First-principles data

formula & case & theory & remark & result \\
\hline
amorphous SiO2 of ordinary density, built by bond switching & one CH4 molecule, at one cell's bottleneck, in a ring of 10 Si and 10 O atoms, centred 2.54 Å from the nearest atom of the undisturbed glass, closest contact H to O 2.16 Å & transition-state theory on r²SCAN+rVV10 & not checked against measurements; the glass is a bond-switching model; uncertain by an order of magnitude or more; a real film may be far more permeable & common logarithm of that cell's permeation coefficient in mol/(m s Pa) for a dilute gas at 25 °C -25.3; common logarithm of that cell's permeation coefficient in mol/(m s Pa) for a dilute gas at 200 °C -21.5; common logarithm of that cell's permeation coefficient in mol/(m s Pa) for a dilute gas at 400 °C -19.5; common logarithm of that cell's permeation coefficient in mol/(m s Pa) for a dilute gas at 900 °C -17.3 \\
a-Si$_4$O$_5$N$_2$ & one triplet O2 molecule & transition-state theory on r²SCAN+rVV10 & not checked against measurements; a learned potential made the glass; the search can miss sites where the gas takes an electron or reacts; uncertain by an order of magnitude or more; a real film may be far more permeable & log₁₀[P/(mol m⁻¹ s⁻¹ Pa⁻¹)] for the dilute gas at 25 °C, 5-cell median -36.6; log₁₀[P/(mol m⁻¹ s⁻¹ Pa⁻¹)] for the dilute gas at 200 °C, 5-cell median -28.7; log₁₀[P/(mol m⁻¹ s⁻¹ Pa⁻¹)] for the dilute gas at 400 °C, 5-cell median -24.7; log₁₀[P/(mol m⁻¹ s⁻¹ Pa⁻¹)] for the dilute gas at 900 °C, 5-cell median -20.4 \\
amorphous Si$_{36}$N$_{22}$C$_{28}$H$_{54}$ (SiCN:H, [H] = 39 at.%) & one N2 molecule & transition-state theory on r²SCAN on r²SCAN+rVV10 geometries & not checked against measurements; the glass is a bond-switching model; uncertain by an order of magnitude or more; a real film may be far more permeable; in some cells the top is approximate, as no saddle converged, or a lower path may be missing & log₁₀[P/(mol m⁻¹ s⁻¹ Pa⁻¹)] for the dilute gas at 25 °C, 5-cell median -27.6; log₁₀[P/(mol m⁻¹ s⁻¹ Pa⁻¹)] for the dilute gas at 200 °C, 5-cell median -22.9; log₁₀[P/(mol m⁻¹ s⁻¹ Pa⁻¹)] for the dilute gas at 400 °C, 5-cell median -20.5 \\
threefold-coordinated (sp²) amorphous BN & one NH3 molecule & transition-state theory on PBE0-D3(BJ) on r²SCAN+rVV10 geometries & not checked against measurements; the glass is a bond-switching model; for the intact gas, which may also react with the glass; uncertain by an order of magnitude or more; a real film may be far more permeable; in some cells a lower path may be missing, or the barrier is only a lower bound for its path, or one of the path's saddles is unconfirmed, so the barrier may be too low & log₁₀[P/(mol m⁻¹ s⁻¹ Pa⁻¹)] for the dilute gas at 200 °C, 5-cell median -42.3; log₁₀[P/(mol m⁻¹ s⁻¹ Pa⁻¹)] for the dilute gas at 400 °C, 5-cell median -34.5 \\
Si$_{30}$C$_{10}$O$_{55}$H$_{30}$ supercell representing OSG (SiCOH) with 1 terminal methyl per 3 Si & one NH3 molecule & transition-state theory on PBE0-D3(BJ) on r²SCAN+rVV10 geometries & not checked against measurements; the glass is a bond-switching model; uncertain by an order of magnitude or more; a real film may be far more permeable; in some cells what the saddle joins is unconfirmed, or a lower path may be missing, or the top is approximate, as no saddle converged & log₁₀[P/(mol m⁻¹ s⁻¹ Pa⁻¹)] for the dilute gas at 200 °C, 5-cell median -18.8; log₁₀[P/(mol m⁻¹ s⁻¹ Pa⁻¹)] for the dilute gas at 400 °C, 5-cell median -17.5 \\
bridged organosilica glass (SiCOH) with 25% CH$_2$ and 75% O bridges (simulated as Si$_{32}$C$_{16}$O$_{48}$H$_{32}$) & one NO molecule & transition-state theory on r²SCAN+rVV10 & not checked against measurements; the glass is a bond-switching model; the search can miss sites where the gas takes an electron or reacts; uncertain by an order of magnitude or more; a real film may be far more permeable & log₁₀[P/(mol m⁻¹ s⁻¹ Pa⁻¹)] for the dilute gas at 25 °C, 5-cell median -21.2; log₁₀[P/(mol m⁻¹ s⁻¹ Pa⁻¹)] for the dilute gas at 200 °C, 5-cell median -18.9; log₁₀[P/(mol m⁻¹ s⁻¹ Pa⁻¹)] for the dilute gas at 400 °C, 5-cell median -17.7 \\
amorphous SiO$_2$ with one OH group per six Si atoms (Si$_{36}$O$_{75}$H$_6$ model) & one H2O molecule, single-cell bottleneck in a ring containing 7 silicon and 7 oxygen atoms, center-to-nearest-atom distance 1.8 Å in the pristine glass, closest approach 1.76 Å between H and O & transition-state theory on r²SCAN+rVV10 & not checked against measurements; the glass is a bond-switching model; may hold only below about 10^1 Pa; a lower path may be missing; uncertain by an order of magnitude or more; a real film may be far more permeable & common logarithm of that cell's permeation coefficient in mol/(m s Pa) for a dilute gas at 25 °C -26.1 \\
phosphosilicate glass with one P to eight Si (modelled as Si32P4O74) & one Xe atom & transition-state theory on rev-vdW-DF2 on r²SCAN+rVV10 geometries & not checked against measurements; the glass is a bond-switching model; uncertain by an order of magnitude or more; a real film may be far more permeable; in some cells the gas only turns or shifts at the saddle, or counted from a lower form of the glass & log₁₀[P/(mol m⁻¹ s⁻¹ Pa⁻¹)] for the dilute gas at 25 °C, 5-cell median -54.6; log₁₀[P/(mol m⁻¹ s⁻¹ Pa⁻¹)] for the dilute gas at 200 °C, 5-cell median -39.8; log₁₀[P/(mol m⁻¹ s⁻¹ Pa⁻¹)] for the dilute gas at 400 °C, 5-cell median -32.3; log₁₀[P/(mol m⁻¹ s⁻¹ Pa⁻¹)] for the dilute gas at 900 °C, 5-cell median -24.7 \\
porous methylated silica glass (SiCOH) containing two CH3 groups per three Si (modeled by Si$_{27}$C$_{18}$O$_{45}$H$_{54}$) & one HCl molecule & transition-state theory on r²SCAN+rVV10 & not checked against measurements; the glass is a bond-switching model; uncertain by an order of magnitude or more; a real film may be far more permeable; in some cells a lower path may be missing, or the top is approximate, as no saddle converged, or the gas only turns or shifts at the saddle & log₁₀[P/(mol m⁻¹ s⁻¹ Pa⁻¹)] for the dilute gas at 200 °C, 5-cell median -11.3; log₁₀[P/(mol m⁻¹ s⁻¹ Pa⁻¹)] for the dilute gas at 400 °C, 5-cell median -11.8 \\
a-C:H (36 at.% H, C$_{96}$H$_{54}$) & one Xe atom, in the limiting constriction of one cell, whose centre lies 1.63 Å from the nearest atom of the undistorted network, shortest contact 2.22 Å for Xe···H & transition-state theory on r²SCAN+rVV10 & not checked against measurements; the glass is a bond-switching model; uncertain by an order of magnitude or more; a real film may be far more permeable & common logarithm of that cell's permeation coefficient in mol/(m s Pa) for a dilute gas at 25 °C -77.0; common logarithm of that cell's permeation coefficient in mol/(m s Pa) for a dilute gas at 200 °C -53.9; common logarithm of that cell's permeation coefficient in mol/(m s Pa) for a dilute gas at 400 °C -42.3 \\
amorphous SiBCN with 8 at.% H (Si$_{28}$B$_{24}$N$_{54}$C$_8$H$_{10}$ model) & one He atom, at the bottleneck in one glass model, encircled by 5 Si, 2 B and 7 N atoms, centred 1.64 Å from the closest atom of the undistorted host, tightest contact 1.75 Å from guest He to host H & transition-state theory on r²SCAN+rVV10 & not checked against measurements; the glass is a bond-switching model; uncertain by an order of magnitude or more; a real film may be far more permeable & common logarithm of that cell's permeation coefficient in mol/(m s Pa) for a dilute gas at 25 °C -18.0; common logarithm of that cell's permeation coefficient in mol/(m s Pa) for a dilute gas at 200 °C -16.2; common logarithm of that cell's permeation coefficient in mol/(m s Pa) for a dilute gas at 400 °C -15.3 \\
a-HfSiO$_4$ & one H2 molecule & transition-state theory on r²SCAN+rVV10 & not checked against measurements; a learned potential made the glass; uncertain by an order of magnitude or more; a real film may be far more permeable; in some cells the top is approximate, as no saddle converged & log₁₀[P/(mol m⁻¹ s⁻¹ Pa⁻¹)] for the dilute gas at 25 °C, 5-cell median -24.4; log₁₀[P/(mol m⁻¹ s⁻¹ Pa⁻¹)] for the dilute gas at 200 °C, 5-cell median -20.3; log₁₀[P/(mol m⁻¹ s⁻¹ Pa⁻¹)] for the dilute gas at 400 °C, 5-cell median -18.2; log₁₀[P/(mol m⁻¹ s⁻¹ Pa⁻¹)] for the dilute gas at 900 °C, 5-cell median -16.1 \\